Calculations on the Li_Ga–P_N center in wurtzite GaN (P63mc, no. 186) (charge +1, spin 1/2, about C1 symmetry, nucleus: P with 1 N at 1.75 Å, 1 Li at 2.28 Å and 2 Ga at 2.32 to 2.33 Å, part of the defect and with the most spin) with PBEsol on HSE06 geometries (remark: this charge is never the stable one; the isotropic part lacks core polarization; in a test radical the isotropic part was over 25% off the all-electron value) yield a ³¹P isotropic hyperfine interaction a_iso of 220 MHz and an axial hyperfine parameter b of phosphorus-31 (with A∥ = a + 2b) of 155 MHz. With PBEsol on r2SCAN geometries, we obtain for Ti migration by the vacancy mechanism in MoP (P-6m2) (on Mo's site, paired with a vacancy of Mo) (remark: not checked against measurements; a structure wasn't relaxed in its final electronic state) a vacancy–solute binding energy, positive for attraction of 0.02 eV. With HSE06//r2SCAN+rVV10, we obtain for α-quartz SiO2(10-10) with 7.6 vicinal silanols per nm², after replacing 5.3 OH per nm² by F (1.31 nm² cell) a vacuum level shift relative to the unmodified surface, referenced to the electrostatic potential deep in the slab of 0.47 eV. With G0W0@ωB97X-D3(BJ)//ωB97X-D3(BJ), we obtain for gaseous HfF2(NH2) (name: amidodifluorohafnium) (remark: not checked against measurements) a vertical ionization energy from occupied level 7 (counted from the HOMO, degenerate levels as one) of 15.8 eV, a vertical ionization energy from occupied level 8 (counted from the HOMO, degenerate levels as one) of 16.8 eV, a vertical ionization energy from occupied level 9 (counted from the HOMO, degenerate levels as one) of 26.4 eV, a vertical ionization energy from occupied level 10 (counted from the HOMO, degenerate levels as one) of 34.9 eV and a vertical ionization energy from occupied level 11 (counted from the HOMO, degenerate levels as one) of 35.5 eV.